DFT results

LDA gives a cubic CrAl₁₂(0 0 1) slab (space group Im-3, no. 204) (7.5 Å film) (remark: doubtful: it includes the strain energy of another functional's geometry) a γ_surf of 1.4 J/m^2.
MACE-MPA-0 (machine-learned potential) predicts that a tetragonal Zr₂Zn₃(1 0 0) slab (space group P4/mbm, no. 127) (12.9 Å film) has a γ_surf of 1.6 J/m^2.
AM05 gives a hexagonal Sr₂Au₃Ga₆(10-10) slab (space group P-62m, no. 189) (13.6 Å film) (remark: doubtful: it includes the strain energy of another functional's geometry) a γ_surf of 0.9 J/m^2.
PET-OMAD-S (machine-learned potential) gives the (110) surface of In2SbBi (space group I-42d) (9.4 Å film) a γ_surf of 0.4 J/m^2.
LDA predicts that a tetragonal CoAu₂Zn₅(1 0 0) slab (space group I4/mmm, no. 139) (7.9 Å film) (remark: doubtful: it includes the strain energy of another functional's geometry) has a γ_surf of 1.9 J/m^2.
MACE-MPA-0 (machine-learned potential) gives a tetragonal RuPt₄Pd₃(1 0 0) slab (space group I4/mmm, no. 139) (7.7 Å film) a γ_surf of 1.9 J/m^2.
r²SCAN gives an orthorhombic SrIn₂Bi(1 0 0) slab (space group Pmmn, no. 59) (7.3 Å film) a γ_surf of 0.4 J/m^2.
MACE-MPA-0 (machine-learned potential) gives a tetragonal Cu₃In(1 0 0) slab (space group I4/mmm, no. 139) (3.8 Å film) a γ_surf of 1.0 J/m^2.
LDA predicts that the (11-20) surface of CoWP2 (space group P63/mmc) (6.5 Å film) has a γ_surf of 2.8 J/m^2.
HSE06 gives an orthorhombic europium dihydride(0 0 1) slab (space group Pnma, no. 62) (6.9 Å film) (remark: doubtful: it includes the strain energy of another functional's geometry) a γ_surf of 0.7 J/m^2.
r²SCAN+D3(BJ)-ATM gives the (110) surface of Ag9Cu (space group Pmmm) (9.3 Å film) (remark: doubtful: it includes the strain energy of another functional's geometry) a γ_surf of 1.2 J/m^2.
HSE06 gives a rhombohedral KGdS₂(11-20) slab (space group R-3m, no. 166) (6.1 Å film) (remark: doubtful: it includes the strain energy of another functional's geometry) a γ_surf of 0.8 J/m^2.
r²SCAN gives the (100) surface of ScAlO3 perovskite (space group Pnma) (10.4 Å film) a γ_surf of 1.8 J/m^2.
HSE06 gives an orthorhombic La₂RhPdGe₄(1 1 0) slab (space group Amm2, no. 38) (4.6 Å film) (remark: doubtful: it includes the strain energy of another functional's geometry) a γ_surf of 1.2 J/m^2.
PBEsol gives the (010) surface of Fe3PdNi6 (space group P21/m) (8.1 Å film) a γ_surf of 2.2 J/m^2.
MACE-MPA-0 (machine-learned potential) gives a rhombohedral tristrontium dibismuthide(0001) slab (space group R-3c, no. 167) (10.8 Å film) a γ_surf of 0.3 J/m^2.
optB86b-vdW predicts that the (001) surface of Ca5Se4Te (space group I4/m) (11.9 Å film) (remark: doubtful: it includes the strain energy of another functional's geometry) has a γ_surf of 0.5 J/m^2.
HSE06 gives a cubic PtGaGe(1 1 0) slab (space group F-43m, no. 216) (8.4 Å film) (remark: doubtful: it includes the strain energy of another functional's geometry) a γ_surf of 1.1 J/m^2.
r²SCAN predicts that a tetragonal MnAg₃Se₄(1 0 0) slab (space group I-42m, no. 121) (14.6 Å film) has a γ_surf of 0.2 J/m^2.
MACE-MPA-0 (machine-learned potential) predicts that a tetragonal Ag₂AuVS₄(1 0 0) slab (space group I-42m, no. 121) (11.1 Å film) has a γ_surf of 0.1 J/m^2.
PBEsol predicts that a tetragonal ZrTiPd₂(1 1 0) slab (space group P4/mmm, no. 123) (6.5 Å film) has a γ_surf of 1.7 J/m^2.
HSE06 predicts that a monoclinic Ca₂HfPbO₆(0 1 0) slab (space group P2₁/c, no. 14) (11.6 Å film) has a γ_surf of 1.2 J/m^2.
PET-OMat-S (machine-learned potential) gives a rhombohedral PtNiO₂(11-20) slab (space group R-3m, no. 166) (7.1 Å film) (remark: not the ground state) a γ_surf of 1.1 J/m^2.
HISS predicts that an orthorhombic Zr₃Ga₅(1 1 0) slab (space group Cmcm, no. 63) (11.0 Å film) (remark: doubtful: it includes the strain energy of another functional's geometry) has a γ_surf of 1.8 J/m^2.